First-principles data

| compound | space group | functional | elastic stiffness C46 [GPa] |
|---|---|---|---|
| monoclinic Ca₃Au₄Ge₂ | C2/m, no. 12 | DFT-r2SCAN | -6.7 |